First-principles data

Ru (Fm-3m) / DFT (r2SCAN) / electronic density of states near the Fermi level (within about 0.2 eV): 1.036 states/eV per atom / avg. Fermi velocity v$_{F}$: 7.106 10⁵ m/s
Zn$_{2}$Bi (P6$_{3}$/mmc) / DFT (PBEsol) / electronic density of states near the Fermi level (within about 0.2 eV): 0.459 states/eV per atom
PtFe$_{2}$ (P$\bar{3}$m1) / LAK / electronic density of states near the Fermi level (within about 0.2 eV): 0.845 states/eV per atom / avg. Fermi velocity v$_{F}$: 3.455 10⁵ m/s / spin polarization P close to the Fermi level: -66.61 % / highest spin magnetic moment among all atomic sites: 3.094 μ_B
GeSnC$_{2}$ (R3m), uniaxial strain ∥ [0001]: +2.4% / DFT (LDA) / electronic density of states near the Fermi level (within about 0.2 eV): 0.110 states/eV per atom
TaSi3C2Ge2 (Pm) / PW91 / electronic density of states near the Fermi level (within about 0.2 eV): 0.173 states/eV per atom
MnCoNi$_{6}$ (P4/mmm), applied [100]–[001] shear of +4.5% / DFT (PBE) / electronic density of states near the Fermi level (within about 0.2 eV): 1.168 states/eV per atom / spin polarization P close to the Fermi level: -64.43 % / highest spin magnetic moment among all atomic sites: 3.387 μ_B / elastic strain energy: 9.195 meV per atom / shearing stress: 5.823 GPa
Hf$_{2}$TaSe$_{6}$, two-dimensional structure, +0.8% in-plane biaxial strain / DFT (LDA) / electronic density of states near the Fermi level (within about 0.2 eV): 0.344 states/eV per atom
WMoN$_{2}$ (P$\bar{3}$m1), +1% [0001] uniaxial strain, lateral dimensions fixed / rSCAN / electronic density of states near the Fermi level (within about 0.2 eV): 0.432 states/eV per atom / avg. Fermi velocity v$_{F}$: 7.494 10⁵ m/s
AuSbTe$_{2}$ (P3m1) / DFT (PBEsol) / electronic density of states near the Fermi level (within about 0.2 eV): 0.343 states/eV per atom
ZrPtSi2 (Pmc21), -1% uniaxial strain along [010] / DFT (PBE) / electronic density of states near the Fermi level (within about 0.2 eV): 0.500 states/eV per atom
NiAs-type MoN (P63/mmc), +2.25% biaxial strain in the (0001) plane, other dimensions held / DFT (PBEsol) / electronic density of states near the Fermi level (within about 0.2 eV): 0.478 states/eV per atom / avg. Fermi velocity v$_{F}$: 6.726 10⁵ m/s / elastic strain energy: 24.00 meV per atom / ⟨σ$_{∥}$⟩ (tension positive): 16.87 GPa
SnCd2Se3 (I4/mmm) / DFT (LDA) / electronic density of states near the Fermi level (within about 0.2 eV): 0.210 states/eV per atom
zinc-blende NbN (F-43m) / DFT (LDA) / electronic density of states near the Fermi level (within about 0.2 eV): 0.660 states/eV per atom / ΔE (vs. I41md phase): 489.5 meV per atom
face-centered cubic Pt / vdW-DF-C09 / electronic density of states near the Fermi level (within about 0.2 eV): 1.790 states/eV per atom / avg. Fermi velocity v$_{F}$: 4.304 10⁵ m/s
RuNi$_{3}$CuAl$_{5}$ (P4mm), applied [100]–[001] shear of +2.4% / rev-vdW-DF2 / electronic density of states near the Fermi level (within about 0.2 eV): 0.328 states/eV per atom / elastic strain energy: 2.216 meV per atom / shearing stress: 2.416 GPa
SnTiS3Se (P3m1), at 6 GPa / r2SCAN+rVV10 / electronic density of states near the Fermi level (within about 0.2 eV): 0.352 states/eV per atom
Ag5CuSn2 (Pmm2), -1% uniaxial strain along [010] / PBEsol+D3 / electronic density of states near the Fermi level (within about 0.2 eV): 0.283 states/eV per atom
V$_{2}$Ir$_{3}$Cu$_{3}$ (P$\bar{4}$m2), under 20 GPa pressure / PW91 / electronic density of states near the Fermi level (within about 0.2 eV): 0.936 states/eV per atom
TiTaNbC$_{3}$ (P3m1) / DFT (PBE) / electronic density of states near the Fermi level (within about 0.2 eV): 0.315 states/eV per atom
AgCuAu$_{2}$Sn$_{2}$ (Immm) / revTPSS / electronic density of states near the Fermi level (within about 0.2 eV): 0.357 states/eV per atom
AgIn2Sn2 (I4mm), -2.25% biaxial strain in the (001) plane / DFT (r2SCAN) (remark: doubtful: this method may have relaxed the cell to another structure than the given one) / electronic density of states near the Fermi level (within about 0.2 eV): 0.403 states/eV per atom / elastic strain energy: 0.355 meV per atom / ⟨σ$_{∥}$⟩ (tension positive): -0.779 GPa
Mg$_{6}$PdSb (Amm2) / DFT (LDA) / electronic density of states near the Fermi level (within about 0.2 eV): 0.425 states/eV per atom
Sc$_{3}$NSe$_{3}$ (P$\bar{6}$2m) / DFT (LDA) / electronic density of states near the Fermi level (within about 0.2 eV): 0.077 states/eV per atom
TeO$_{2}$Se (P4/mmm), in the WO$_{2}$Se lattice / DFT (PBE) / electronic density of states near the Fermi level (within about 0.2 eV): 0.697 states/eV per atom / avg. Fermi velocity v$_{F}$: 3.251 10⁵ m/s
Mn6AlBSb (P-6) / DFT (PBEsol) / electronic density of states near the Fermi level (within about 0.2 eV): 0.983 states/eV per atom / spin polarization P close to the Fermi level: 31.65 % / highest spin magnetic moment among all atomic sites: 2.458 μ_B
CoPt$_{2}$NiAl$_{4}$ (I4mm) / DFT (PBEsol) / electronic density of states near the Fermi level (within about 0.2 eV): 0.425 states/eV per atom / spin polarization P close to the Fermi level: 9.71 % / highest spin magnetic moment among all atomic sites: 0.542 μ_B
tetragonal FeTe / WC / electronic density of states near the Fermi level (within about 0.2 eV): 0.719 states/eV per atom / avg. Fermi velocity v$_{F}$: 2.827 10⁵ m/s / spin polarization P close to the Fermi level: 9.71 % / highest spin magnetic moment among all atomic sites: 1.911 μ_B; vs measured: ordered moment 2 μB (for Fe)
Ga$_{2}$NAs (P3m1), (0001) in-plane biaxial strain of -2.4% / DFT (PBEsol) / electronic density of states near the Fermi level (within about 0.2 eV): 0.160 states/eV per atom / avg. Fermi velocity v$_{F}$: 4.111 10⁵ m/s / elastic strain energy: 12.57 meV per atom / ⟨σ$_{∥}$⟩ (tension positive): -5.107 GPa
PdMoTe$_{4}$ (P$\bar{3}$m1), in the PtMoTe$_{4}$ lattice / WC / electronic density of states near the Fermi level (within about 0.2 eV): 0.628 states/eV per atom
CoNi2Si6 (I4/mmm) / DFT (r2SCAN) / electronic density of states near the Fermi level (within about 0.2 eV): 0.129 states/eV per atom
Pt$_{2}$Si (P$\bar{6}$2m), uniaxial strain ∥ [1$\bar{1}$00]: -3% / DFT (PBE) / electronic density of states near the Fermi level (within about 0.2 eV): 0.195 states/eV per atom
ZrHf3Si4 (Pmm2) / vdW-DF2 / electronic density of states near the Fermi level (within about 0.2 eV): 0.427 states/eV per atom